Calculated properties

formula & case & theory & remark & result \\
\hline
the reaction Co(iPr-amd)2* → Co(CH3CH(CH3)NC(CH2)NCH(CH3)CH3)(iPr-amd)* + H* on Si-terminated CoSi2(111) precovered with 6.1 H per nm² & 1.49 nm² cell, iPr-amd: N,N'-diisopropylacetamidinate & r2SCAN+rVV10//rev-vdW-DF2 & the same calculation in rev-vdW-DF2 missed its lab check on clean surfaces' barriers; may be bound too weakly, as this method favours another spin & activation barrier relative to the adsorbed reactant 0.90 eV \\
the reaction CH3CH2OH* → CH2CH2OH* + H* on Mo(110) precovered with 3.6 PF3 per nm² & 1.12 nm² cell & r2SCAN+rVV10//rev-vdW-DF2 & the same calculation in rev-vdW-DF2 missed its lab check on clean surfaces' barriers & activation barrier relative to the adsorbed reactant 0.55 eV; E$_a$ of the reverse step, with the products adsorbed apart as the reference 1.27 eV; difference in gas-referenced transition-state energy between the covered and clean surfaces (covered − clean) -0.29 eV \\
reaction TiCpCl3* → Ti(cyclo[CCHCHCHCH])Cl3* + H* on Al-terminated Al3Ti(110) precovered with 17.1 H per nm² & in-plane cell area 1.4 nm² & rev-vdW-DF2 & this method missed its lab check on clean surfaces' barriers; the layer rearranges into a higher form than its reference, and a lower one may exist; the surface itself rearranges; the search may have missed a lower arrangement of the layer & activation barrier relative to the adsorbed reactant 1.22 eV \\
reaction NiCp(NO)* → Ni(Cp)* + NO* on Ni-terminated δ-Ni2Si(100) (axes b < a < c) precovered with 7.6 H per nm² & in-plane cell area 1.05 nm² & r2SCAN+rVV10//rev-vdW-DF2 & the same calculation in rev-vdW-DF2 missed its lab check on clean surfaces' barriers; the layer rearranges into a higher form than its reference, and a lower one may exist & activation barrier relative to the adsorbed reactant 0.57 eV; E$_a$,app (from the gas-phase reactant) -2.12 eV; difference in gas-referenced transition-state energy between the covered and clean surfaces (covered − clean) 0.48 eV \\
SiClF$_3$* → SiF$_3$* + Cl* on the Ni/Si-terminated NiSi(010) surface (lattice parameters b < a < c) & - & optB88-vdW//rev-vdW-DF2 & the same calculation in rev-vdW-DF2 missed its lab check & activation barrier relative to the adsorbed reactant 0.46 eV; E$_a$,app (from the gas-phase reactant) 0.12 eV \\
elementary step RhCl(CO)$_2$* → RhCl(CO)* + CO* over Rh(211) in the presence of 7.5 preadsorbed NH species per nm² & in-plane cell area 1.07 nm² & RPBE//rev-vdW-DF2 & the layer rearranges into a higher form than its reference, and a lower one may exist; an adsorbed state may be short-lived & activation barrier relative to the adsorbed reactant 0.21 eV \\
the reaction Al(CH3)F2* → Al(CH3)F* + F* on Al-terminated NiAl(100) & - & r2SCAN+rVV10//rev-vdW-DF2 & the same calculation in rev-vdW-DF2 missed its lab check & activation barrier relative to the adsorbed reactant 0.56 eV; E$_a$,app (from the gas-phase reactant) -2.33 eV \\
reaction Ru(cymene)(tmm)* → Ru(CH2C(CH)CH2)(cymene)* + H* on Ru(0001) precovered with 7.5 NH per nm² & 1.59 nm² cell, cymene: p-cymene, tmm: trimethylenemethane & r2SCAN+rVV10//rev-vdW-DF2 & the same calculation in rev-vdW-DF2 missed its lab check on clean surfaces' barriers; the layer has a lower arrangement that the search missed & activation barrier relative to the adsorbed reactant 0.78 eV \\